{"compound": "LiAgSe", "space_group": "P4/nmm", "method": "revTPSS", "theoretical E_g [eV]": 0.64}
{"compound": "SnSi7C8", "space_group": "Pm", "system": "+4.5% shear strain between [010] and [100]", "method": "HSE06@PBE", "theoretical E_g [eV]": 2.15}
{"compound": "ordered Hf0.5Zr0.5O2", "space_group": "Pc, #7", "system": "(001) plane strained biaxially by -0.8%", "method": "HSE06@PBE", "theoretical E_g [eV]": 5.97}
{"compound": "AlBN2", "space_group": "P-3m1, #164", "system": "under 2 GPa pressure", "method": "PBE0@PBE", "theoretical E_g [eV]": 3.90}
{"compound": "Mg5ZnP2BiAs", "space_group": "Amm2, #38", "system": "same cell size and shape as Cd5ZnP2BiAs", "method": "HSE06", "theoretical E_g [eV]": 0.58}
{"compound": "ordered In0.75Ga0.25N", "space_group": "P3m1, #156", "system": "(10-10) plane strained biaxially by +1.2%", "method": "LAK", "theoretical E_g [eV]": 0.34}
{"compound": "Hg4SSe2Te", "space_group": "Cm", "method": "r²SCAN+rVV10", "theoretical E_g [eV]": 0.29}
{"compound": "Si3H", "space_group": "P-3m1, #164", "system": "(0001) plane strained biaxially by +2%", "method": "rev-vdW-DF2", "theoretical E_g [eV]": 0.85}
{"compound": "SnSi5Ge6", "space_group": "Cm", "method": "PBE0@PBE", "theoretical E_g [eV]": 1.44}
{"compound": "CaCdZn2O4", "space_group": "Amm2, #38", "system": "(010) plane strained biaxially by -1.5%", "method": "HSE06", "theoretical E_g [eV]": 2.36}
{"compound": "HfMoO5", "space_group": "C2/m, #12", "method": "HSE06@PBE", "theoretical E_g [eV]": 3.64}
{"compound": "ordered Mg0.5Zn0.5O", "space_group": "P4/mmm, #123", "system": "-2.25% biaxial (100) strain at constant perpendicular cell length", "method": "HSE06@PBE", "theoretical E_g [eV]": 3.50, "measured": "Mg0.5Zn0.5O (alloy): band gap = 4.5 eV (film, metastable solid solution)"}
{"compound": "beta-Si3N4", "method": "PBEsol", "theoretical E_g [eV]": 4.14, "measured": "Si3N4 (amorphous): band gap = 5.0 eV (approximate value)"}
{"compound": "ordered In0.125Ga0.625Al0.25Se", "space_group": "P3m1, #156", "system": "(0001) plane strained biaxially by +1.5%", "method": "LDA", "theoretical E_g [eV]": 0.44}
{"compound": "Ga3PAsSb", "space_group": "Imm2, #44", "system": "(001) plane strained biaxially by +1%", "method": "PBEsol", "theoretical E_g [eV]": 0.23}
{"compound": "YTlBr4", "space_group": "Cmmm, #65", "system": "under uniaxial strain of +2.25% in the [001] direction, other dimensions fixed", "method": "HSE06@PBE", "theoretical E_g [eV]": 4.11}
{"compound": "ordered Ge0.125Si0.875", "space_group": "P-43m, #215", "system": "under uniaxial strain of +2% in the [111] direction, other dimensions fixed", "method": "LDA", "theoretical E_g [eV]": 0.27}
{"compound": "Ag2PdBr4", "space_group": "P4/mmm, #123", "method": "PBE", "theoretical E_g [eV]": 0.45}
{"compound": "Ba2ScNbO6", "space_group": "Pmm2, #25", "method": "PBEsol", "theoretical E_g [eV]": 1.13}
{"compound": "SnHgSeTe", "space_group": "Pmn21", "method": "rev-vdW-DF2", "theoretical E_g [eV]": 0.00}
{"compound": "BiPO5", "space_group": "Cc", "method": "PBE", "remark": "doubtful", "theoretical E_g [eV]": 2.19}
{"compound": "ordered W0.5Mo0.5S1.25Se0.75", "space_group": "Pm, #6", "system": "under uniaxial strain of +2.4% in the [100] direction, other dimensions fixed", "method": "PBE+D3(BJ)", "theoretical E_g [eV]": 0.78}
{"compound": "cubic Mg2Sn", "system": "under 1 GPa pressure", "method": "PBE", "theoretical E_g [eV]": 0.00, "measured": "Mg2Sn (Fm-3m) at ambient pressure: band gap = 0.33 eV (0 K, indirect)"}
{"compound": "Zn3SSe2", "space_group": "P3m1", "method": "LDA", "theoretical E_g [eV]": 1.22}
{"compound": "SrSnS3", "space_group": "R3m, #160", "system": "under 3 GPa pressure", "method": "HSE06@PBE", "theoretical E_g [eV]": 0.78}
{"compound": "Ti2CrN3", "space_group": "Immm, #71", "method": "PBE", "theoretical E_g [eV]": 0.00}
{"compound": "HfZrGe2O8", "space_group": "P422", "system": "+2.4% biaxial strain in the (001) plane, other dimensions held", "method": "PBEsol", "theoretical E_g [eV]": 3.41}
{"compound": "TiTaAl6", "space_group": "P4/mmm, #123", "system": "(001) plane strained biaxially by -0.5%", "method": "r2SCAN", "theoretical E_g [eV]": 0.00}
{"compound": "Pb2AlNbO6", "space_group": "P4/mmm", "system": "+2.4% biaxial strain in the (110) plane", "method": "PBE0@PBE", "theoretical E_g [eV]": 3.19}
{"compound": "Ga2AlP3", "space_group": "Cc, #9", "system": "[001] axis strained uniaxially by +1.5%", "method": "PBE+D3", "theoretical E_g [eV]": 1.55}
{"compound": "GeSb2Se4", "system": "sheet, -2% uniaxial strain in its plane, at right angles to a shortest lattice vector", "method": "HSEsol", "remark": "doubtful: the step to a band edge, which was taken from another method's bands, may not hold here", "theoretical E_g [eV]": 0.30}
{"compound": "HfSn2PtSe8", "space_group": "C2/m, #12", "method": "HSE06", "theoretical E_g [eV]": 0.72}